First-principles data

MACE-MPA-0 (machine-learned potential) predicts that a neutral Ru antisite on the Al site in ZrRuAl [Cmcm] (36-atom cell, from the pure elements) has an energy of formation of 1.21 eV.

WC predicts that Mn substituting for Sn in Sr2SnO4 [P42/ncm] (1 in 4) has a M$_{tot}$ per cell of 3 Bohr magnetons and a largest atomic spin magnetic moment of 2.688 Bohr magnetons.

PBEsol predicts that Bi$_2$OSF$_2$ [Pmc2$_1$] has a minimum optical phonon frequency ω$_{min}$ at the Γ point (imaginary modes negative) of -26.68 cm-1.

r²SCAN gives Y substituting for Ti in NiAs-type TiSe [P63/mmc] (1 in 18) a unit-cell parameter a of 3.459 Å, a unit cell dimension c of 6.785 Å, a mean dopant–neighbour distance over the 6 closest atoms of 2.745 Å and a ΔV/V (per-atom volumes) of 2.471 %.

v2-sregTM gives the neutral Sb vacancy (8-fold site) in KMg$_4$Sb$_3$ [P4/mmm] (32-atom cell) (remark: doubtful) a M$_{tot}$ per cell of 0.494 Bohr magnetons and a largest atomic spin magnetic moment of 0.007 Bohr magnetons.

HISS gives a two-dimensional crystal of 4H-silver(I) iodide [P6$_3$mc] (4 layers) an ionization energy of 6.71 eV.

r²SCAN predicts that the (10$\bar{1}$1) face of ε-Fe$_3$Ge (12.0 Å film) has a net spin moment of 2.00 μB per atom.

rMS-RPBEl predicts that a P-for-Se substitution (site 1 of 5) in TaW$_3$Se$_5$Te$_3$ [P3m1] (1 in 15) has an electronic density of states near the Fermi level (within about 0.4 eV) of 0.348 states/eV per atom.